Calculations on Cu1 La1 S3 Sr1 [#63] with r2SCAN yield an average Bader charge of Sr of 1.56 e, an average Bader charge of La of 1.88 e, an average Bader charge of Cu of 0.39 e and an average Bader charge of S of -1.27 e.